{"compound": "interstitial O defect in the near-interface region of an amorphous Al2O3/bixbyite In2O3(001) stack", "system": "located 2.7 Å from interface 2 within a-Al2O3, at q = +2 bonded to 1 Al + 1 In + 1 O, at q = -2 bonded to 2 Al + 2 In", "method": "HISS", "remark": "one site in one model; a metastable level in HSE06; not converged with the cell's size; its depth differs with its charge; the same calculation in HSE06 missed its lab check", "ε(+2/+1) − E_VBM of bixbyite In2O3 [eV]": 1.96}
{"compound": "In2O3 with an amorphous structure", "system": "O atom (bonded to 4 In; 3.40 Å from the defect) at an O vacancy (charge +2; the missing O was bonded to 4 In; nearest metals In at 2.2 Å, In at 2.6 Å, In at 2.7 Å, In at 2.8 Å and In at 3.6 Å)", "method": "r²SCAN", "remark": "such values missed their lab check; a learned potential made the glass; includes a lasting rearrangement of the glass", "nuclear quadrupole coupling constant C_Q of ¹⁷O [MHz]": -2.12, "electric field gradient asymmetry parameter": 0.29}
{"compound": "the reaction HCOOH* → COOH* + H* on Ir(111) precovered with 7.8 CO per nm²", "system": "1.03 nm² cell", "method": "harmonic transition-state theory on rev-vdW-DF2", "remark": "this method missed its lab check on clean surfaces' barriers; the layer rearranges into a higher form than its reference, and a lower one may exist; the saddle is mainly another motion than the bond's breaking", "log10 k_fwd (s⁻¹) at 200 °C": 5.1, "log10 k_fwd (s⁻¹) at 300 °C": 6.4, "log10 k_fwd (s⁻¹) at 400 °C": 7.3, "log10 of the reverse rate constant in s⁻¹ at 300 °C, per site at unit coverages": 3.7}
{"compound": "t-phase Hf0.5Zr0.5O2 (space group P42/nmc) with 3.12 cation% Ca and 6.25 cation% Ta", "system": "fully relaxed Zr15Hf14Ta2CaO64 supercell, one special quasi-random structure", "method": "HSE06", "remark": "not checked against measurements; the tetragonal cell is distorted, and is tetragonal only on average", "one third of the trace of the optical dielectric tensor": 4.60}
{"compound": "hydroxyl-terminated monoclinic HfO2(-111) with 2.3 terminal and 2.3 bridged OH per nm²", "system": "band of the O-H stretch of hydrogen-bonded OH bonded to two Hf (the lower in wavenumber of 2 such; one mode per cell) at the reacting site after the step O-H* + MoF6 → O-MoF5* + HF, lateral cell size 1.3 nm²", "method": "r2SCAN+rVV10", "remark": "other bonds also changed, which the equation doesn't show; the product may have lower forms", "d_avg of the bonds involved in the stretching mode [angstrom]": 0.994, "Cartesian harmonic force constant k coupling the two atoms along their bond [eV/Å²]": 35.5, "d_HB(H···O) [angstrom]": 1.78}
{"compound": "M-phase (P21/c) Hf0.5Zr0.5O2 (-111) film with 6 layers of metal ions and vacuum on both sides", "system": "Hf and Zr alternating by plane, bare surfaces, substitutional Be on Hf (1) and O vacancies (1) per 44 Å² cell, dopants in the middle of the film", "method": "one-shot HSE06 on r2SCAN+rVV10 orbitals and geometries", "remark": "not checked against measurements", "E_sol per Be (wurtzite BeO → monoclinic HfO2) [eV per Be]": 2.974}
{"compound": "one adsorbed In atom on the bare (100) surface of TiC", "system": "unreacted with the surface", "method": "RPBE", "remark": "the same calculation in r2SCAN+rVV10 missed its lab check", "energy required to remove the adatom from the surface to vacuum as a free atom [eV]": 1.63}
{"compound": "amorphous Ga-Zn oxide (Ga:Zn = 1:1)", "system": "O atom (neighbours Ga at 1.82 Å (which has 4 O), Ga at 1.90 Å (3 O), Zn at 1.96 Å (4 O); 3.5 Å from the defect) at an O vacancy (charge 0; the missing O was bonded to 3 Ga; nearest metals Ga at 1.5 Å, Ga at 1.9 Å, Ga at 2.1 Å, Zn at 3.2 Å and Zn at 3.6 Å), 1 eV broadening, energy scale calibrated to ZnO's measured peak", "method": "LAK with a full core hole on r2SCAN geometries", "remark": "such values missed their lab check; a learned potential made the glass; includes a lasting rearrangement of the glass", "O K-edge absorption threshold (taken at a cross-section of 0.25 Mb) [eV]": 532.26, "center of mass of the O K-edge XAS spectrum between 528 and 548 eV [eV]": 538.63, "photon energy hν of the single maximum in the O K-edge photoabsorption cross-section [eV]": 537.3}